Relaxed structures from a DFT study of a free-standing (111) film of 5 cation layers cut from polar orthorhombic (Pca21) HfO2; polar axis c, with 6 H2O taken up on each face per 45 Å² cell

They can include metastable forms, forms that only their symmetry keeps from distorting, and reference structures, such as a clean host or a free molecule. Many lattices were held, and may come from another functional. Learned potentials proposed many of the starting structures, and made any amorphous part.

A film (24 H, 20 Hf and 52 O atoms), relaxed in r2SCAN+rVV10:
96
Lattice="7.1084 0 0 3.5377 6.319 0 0 0 34.9" pbc="T T F"
H 5.556 0.149 6.989
H 1.098 0.165 7.552
O 6.202 0.206 7.698
O 1.965 0.3 7.969
H 5.937 0.993 8.243
H 1.906 1.222 8.299
H 3.261 5.018 8.719
H 6.315 4.998 9.107
H 4.531 2.474 9.277
H 7.908 3.158 9.334
H 2.383 3.293 9.307
O 3.465 4.308 9.344
O 5.433 2.117 9.375
O 1.611 2.609 9.43
H 5.948 3.007 9.468
H 1.292 0.042 9.658
O 6.632 4.326 9.727
H 8.6 5.856 9.658
O 1.056 0.124 10.599
O 8.701 5.873 10.616
O 3.617 2.567 11.147
Hf 3.475 4.743 11.417
O 6.939 2.51 11.635
Hf 5.244 1.438 11.738
Hf 1.826 1.766 11.663
Hf 7.1 4.617 11.792
O 3.373 0.29 12.314
O 8.947 3.829 12.31
O 5.153 4.428 12.437
O 6.472 0.03 12.721
O 1.587 1.521 13.647
O 4.72 2.011 13.62
O 7.171 4.568 13.95
Hf 3.45 0.482 14.483
Hf 5.345 3.709 14.585
O 3.368 4.446 14.58
Hf 7.095 0.257 14.716
Hf 8.768 3.389 14.704
O 6.906 2.28 15.266
O 5.382 5.768 15.283
O 5.151 0.054 15.421
O 2.898 2.038 15.737
O 5.11 3.481 16.603
O 8.2 4.016 16.552
O 7.172 0.234 16.897
Hf 6.979 2.455 17.423
O 3.357 0.114 17.548
Hf 5.187 5.357 17.644
Hf 8.884 5.688 17.556
Hf 3.55 2.252 17.716
O 3.319 4.267 18.222
O 5.392 1.418 18.254
O 1.575 2.059 18.377
O 6.426 4.016 18.688
O 4.594 5.996 19.5
O 8.663 5.464 19.584
O 3.608 2.237 19.862
Hf 3.399 4.456 20.42
Hf 1.769 1.354 20.466
O 6.892 2.09 20.497
Hf 5.189 1.028 20.639
Hf 7.073 4.213 20.656
O 6.828 6.245 21.089
O 8.912 3.387 21.219
O 5.112 4.029 21.349
O 9.935 5.999 21.72
O 1.565 1.1 22.496
O 4.517 1.668 22.462
O 7.172 4.298 22.817
Hf 3.327 0.078 23.228
Hf 8.647 2.944 23.526
Hf 5.272 3.372 23.495
O 3.237 4.064 23.531
Hf 10.575 6.229 23.72
O 6.782 1.962 23.878
O 5.303 5.406 24.084
O 8.558 6.1 24.405
O 2.758 1.566 24.659
H 8.418 5.277 24.976
H 3.519 2.067 25.092
O 8.197 3.768 25.393
O 4.85 2.865 25.466
H 5.419 2.136 25.745
H 7.332 3.572 25.77
O 3.577 6.236 25.922
H 2.672 0.646 26.175
H 4.42 6.207 26.423
H 9.917 6.172 26.576
H 2.141 3.337 26.685
O 2.572 0.316 27.092
H 3.607 3.269 27.085
O 2.718 3.19 27.469
H 7.89 6.034 27.531
H 2.53 1.162 27.578
O 8.846 5.931 27.702
H 9.014 4.996 27.911
